## hexagonal Sn$_{2}$In$_{3}$CoCa$_{3}$ [P$\bar{6}$2m, #189], V$_{Ca}$ (q = 0) defect, 27-atom cell
r²SCAN+rVV10 results
mean density of states in a window of roughly ±0.4 eV centred on E$_{F}$: 0.553 states/eV per atom

## monoclinic Bi$_{2}$AuCuTe$_{6}$ [Cm, #8]
PET-OMAD-S+D3(BJ) (machine-learned potential) results
volume: 31 Å3/atom

## RuCu3Al6 [P3m1], Pb substituting for Al (site 1 of 6), 1 in 18
r²SCAN results
energy of substitution: 1.8 eV

## monoclinic GaCd$_{2}$CuS$_{4}$ [Cm, #8], (010) face, 7.8 Å film
PBEsol results
CBM depth below vacuum: 4.1 eV

## tetragonal SnRhSr [P4/nmm, #129], (100) face, 6.7 Å film
r²SCAN+SOC results
work function: 2.9 eV

## tetragonal RhV$_{8}$ [I4/mmm, #139], v$_{V}$ (q = 0) defect (next to 2 Rh and 6 V), 27-atom cell
r²SCAN results
average nearest-neighbor outward relaxation at the defect site: -0.069 Å
largest atomic shift in the host crystal: 0.124 Å

## triclinic Nb$_{4}$VO$_{12}$ [P1, #1], v$_{O}$ (q = 0) defect (site 12 of 12), 34-atom cell
HSE06 results
calculated widest gap in the density of states around E$_{F}$: 1.606 eV
calculated energy gap between occupied and unoccupied states: 1.419 eV
total spin moment m$_{s}$ of the cell: 4 μ_B
largest atomic spin magnetic moment: 1.483 μ_B

## monoclinic Co$_{5}$Fe$_{2}$ [C2/m, #12]
SOGGA results
net magnetization: 1.7 μB/atom

## tetragonal Cr$_{8}$V [I4/mmm, #139]
PBEsol results
volume: 11 Å3/atom

## triclinic lithium metatantalate (LiTaO$_{3}$) [P$\bar{1}$, #2], F$_{O}$ defect (site 2 of 3), 1 in 18
LDA results
total spin moment m$_{s}$ of the cell: 0.999 μ_B
largest atomic spin magnetic moment: 0.309 μ_B

## monoclinic Sc$_{4}$N$_{2}$Se$_{3}$ [C2/m, #12], (010) face, 5.5 Å film
HSE06 results
ionization potential: 4.7 eV

## cubic ordered In$_{0.875}$Al$_{0.125}$ [Fm$\bar{3}$m, #225], V$_{Al}$ (q = 0) defect, 32-atom cell, Al-rich
PBEsol results
remark: doubtful
E$_{form}$: -0.3 eV

## hexagonal Al$_{3}$IrHf$_{2}$ [P6$_{3}$/mmc, #194]
PET-OMat-S (machine-learned potential) results
volume: 17 Å3/atom

## alpha-lithium azide, (010) face, 9.9 Å film
PBEsol+D3(BJ) results
CBM depth below vacuum: 1.8 eV

## rhombohedral Cu$_{2}$NiIrSc$_{4}$ [R$\bar{3}$m, #166]
r²SCAN results
mean density of states in a window of roughly ±0.4 eV centred on E$_{F}$: 0.628 states/eV per atom

## cubic ZnPtMg [F$\bar{4}$3m, #216]
HISS results
calculated VBM–CBM gap: 0.0 eV